compound; case; method; remark; result
Ru(acac)2(CO)2* → Ru(acac)2(CO)* + CO* step on ruthenium (10-15) bearing 8.9 adsorbed H atoms per nm²; 1.69 nm² cell, acac: acetylacetonate; harmonic transition-state theory on optB88-vdW//rev-vdW-DF2; "the same calculation in rev-vdW-DF2 missed its lab check on clean surfaces' barriers; may be too fast, as any rise to the separated fragments isn't counted"; "log10 of the forward rate constant in s⁻¹ (200 °C) 12.3; log10 of the forward rate constant in s⁻¹ (300 °C) 12.4; log10 of the forward rate constant in s⁻¹ (400 °C) 12.5"
HCOOH(a) → HCOO(a) + H(a) on Rh(111) precovered with 1.3 hexafluoroacetylacetonato ligands/nm²; 1.57 nm² cell, hfac: hexafluoroacetylacetonate; harmonic transition-state theory on RPBE//rev-vdW-DF2; -; "log10 of the forward rate constant in s⁻¹ (200 °C) 8.7; log10 of the forward rate constant in s⁻¹ (300 °C) 9.4; log10 of the forward rate constant in s⁻¹ (400 °C) 10.0; log10 of the backward rate constant in s⁻¹ (300 °C, per site at unit coverages) 5.6"
H transfer from adsorbed CH3CH(CH3)NH to the Ni/Si-terminated NiSi(010) surface (unit cell with b < a < c) to give CH3CH(CH3)N* and H*; -; harmonic transition-state theory on optB88-vdW//rev-vdW-DF2; the same calculation in rev-vdW-DF2 missed its lab check on barriers; "log10 of the forward rate constant in s⁻¹ (200 °C) 3.9; log10 of the forward rate constant in s⁻¹ (300 °C) 5.5; log10 of the forward rate constant in s⁻¹ (400 °C) 6.7; log10 of the backward rate constant in s⁻¹ (300 °C, per site at unit coverages) 2.1"
the reaction MoOCl4* + SiI3* → MoOCl3* + SiClI3* on Mo/Si-terminated tetragonal MoSi2(110); -; harmonic transition-state theory on r2SCAN+rVV10//rev-vdW-DF2; "the same calculation in rev-vdW-DF2 missed its lab check on barriers; close to its periodic image, so may depend on the cell's size"; "log10 of the forward rate constant in s⁻¹ (200 °C, per site at unit coverages) 1.5; log10 of the forward rate constant in s⁻¹ (300 °C, per site at unit coverages) 3.3; log10 of the forward rate constant in s⁻¹ (400 °C, per site at unit coverages) 4.5; log10 of the backward rate constant in s⁻¹ (300 °C, per site at unit coverages) 1.3"
reaction Ni(acac)2* → Ni(acac)* + acac* on Al-terminated NiAl(100); acac: acetylacetonate; harmonic transition-state theory on r2SCAN+rVV10//rev-vdW-DF2; the same calculation in rev-vdW-DF2 missed its lab check on barriers; "log10 of the forward rate constant in s⁻¹ (200 °C) 8.0; log10 of the forward rate constant in s⁻¹ (300 °C) 8.8; log10 of the forward rate constant in s⁻¹ (400 °C) 9.4; log10 of the backward rate constant in s⁻¹ (300 °C, per site at unit coverages) 3.6; log10 of the reaction probability per collision from the gas (300 °C) 0.0"
AlH(CH3)Cl(ads) → Al(CH3)Cl(ads) + H(ads) on RuAl(110) with mixed Al/Ru termination; -; harmonic transition-state theory on RPBE//rev-vdW-DF2; -; "log10 of the forward rate constant in s⁻¹ (200 °C) 12.9; log10 of the forward rate constant in s⁻¹ (300 °C) 13.0; log10 of the forward rate constant in s⁻¹ (400 °C) 13.1; log10 of the backward rate constant in s⁻¹ (300 °C, per site at unit coverages) 13.1; log10 of the reaction probability per collision from the gas (300 °C) 0.0"
the reaction Hf(MeCp)2(NH3)* → Hf(MeCp)(NH3)* + (MeCp)* on Hf/N-terminated HfN(100); -; harmonic transition-state theory on rev-vdW-DF2; this method missed its lab check on barriers; "log10 of the forward rate constant in s⁻¹ (200 °C) 7.4; log10 of the forward rate constant in s⁻¹ (300 °C) 8.7; log10 of the forward rate constant in s⁻¹ (400 °C) 9.6; log10 of the backward rate constant in s⁻¹ (300 °C, per site at unit coverages) 1.1"
surface reaction Ir(MeNC(Me)NMe)(CO)2(a) → Ir(CH3NC(CH3)NCH2)(CO)2(a) + H(a) on Ir(111) with a preadsorbed Zn density of 15.5 nm⁻²; 1.61 nm² cell, Me-amd: N,N'-dimethylacetamidinate; harmonic transition-state theory on optB88-vdW//rev-vdW-DF2; "the same calculation in rev-vdW-DF2 missed its lab check on clean surfaces' barriers; may be too fast, as any rise to the separated fragments isn't counted"; "log10 of the forward rate constant in s⁻¹ (200 °C) -3.3; log10 of the forward rate constant in s⁻¹ (300 °C) -0.6; log10 of the forward rate constant in s⁻¹ (400 °C) 1.3; log10 of the reaction probability per collision from the gas (300 °C) -8.2"
the reaction AlH(N(CH3)2)2* → AlH(N(CH3)2)* + N(CH3)2* on Al-terminated Ni2Al3(10-11); -; harmonic transition-state theory on r2SCAN+rVV10//rev-vdW-DF2; the same calculation in rev-vdW-DF2 missed its lab check on barriers; "log10 of the forward rate constant in s⁻¹ (200 °C) 6.1; log10 of the forward rate constant in s⁻¹ (300 °C) 7.4; log10 of the forward rate constant in s⁻¹ (400 °C) 8.3; log10 of the backward rate constant in s⁻¹ (300 °C, per site at unit coverages) 7.6; log10 of the reaction probability per collision from the gas (300 °C) 0.0"
CNH2* → CNH* + H* on Al/Cu-terminated η2-CuAl(001) (axes b < c < a); -; harmonic transition-state theory on optB88-vdW//rev-vdW-DF2; the same calculation in rev-vdW-DF2 missed its lab check on barriers; "log10 of the forward rate constant in s⁻¹ (200 °C) 1.5; log10 of the forward rate constant in s⁻¹ (300 °C) 3.6; log10 of the forward rate constant in s⁻¹ (400 °C) 5.1; log10 of the backward rate constant in s⁻¹ (300 °C, per site at unit coverages) 1.8"
decomposition of surface-bound CH3OH to surface-bound CH3O and H on Mo(321) with 10.8 coadsorbed F atoms per nm²; in-plane cell area 1.11 nm²; harmonic transition-state theory on rev-vdW-DF2; this method missed its lab check on clean surfaces' barriers; "log10 of the forward rate constant in s⁻¹ (200 °C) 9.3; log10 of the forward rate constant in s⁻¹ (300 °C) 10.1; log10 of the forward rate constant in s⁻¹ (400 °C) 10.6; log10 of the backward rate constant in s⁻¹ (300 °C, per site at unit coverages) 2.0"
the reaction Ti(CH3)2(Cp)* → Ti(CH3)2* + (Cp)* on Si/Ti-terminated C54-TiSi2(131) (axes a < b < c); -; harmonic transition-state theory on RPBE//rev-vdW-DF2; "a much lower path may exist; DFT didn't follow the whole path"; "log10 of the forward rate constant in s⁻¹ (200 °C) -2.9; log10 of the forward rate constant in s⁻¹ (300 °C) 0.0; log10 of the forward rate constant in s⁻¹ (400 °C) 2.0; log10 of the backward rate constant in s⁻¹ (300 °C, per site at unit coverages) -5.9"